Simulation summary

Formula; System; Functional; Restoring force on Mo at 148.22 fs [eV/Å]; Restoring force on Mo at 186.66 fs [eV/Å]; Restoring force on Mo at 235.38 fs [eV/Å]
bare Mo(100); recoil ejection of Mo from the surface, kick 25° from the outward normal at a random open azimuth to the Mo atom, which has 9 Mo-Mo bonds to the surface and is outermost, 0.79 nm² cell at 0 K, one trajectory after a recoil of 8.699 eV; r2SCAN molecular dynamics; 0.89; 0.61; 0.35